{"formula": "non-crystalline InGaZnO4 formed by cooling at 3 kelvin per picosecond", "case": "O atom (bonded to 1 In, 1 Ga and 1 Zn; to 1 In, 1 Ga and 2 Zn without the defect; 2.53 Å from the defect) at an O vacancy holding two H (charge 0; as two H on metals; the missing O was bonded to 1 In, 1 Ga and 1 Zn; nearest metals Zn at 2.1 Å, In at 2.1 Å, Zn at 2.7 Å, Ga at 3.0 Å and Ga at 3.1 Å)", "xc": "r²SCAN", "remark": "not checked against measurements; a learned potential made the glass; with the core hole its sign may differ", "O 1s BE shift (initial state only) vs. mean O BE of the defect-free film [eV]": 0.23, "initial-state ΔBE(O 1s) vs. the same atom without the defect [eV]": -0.07}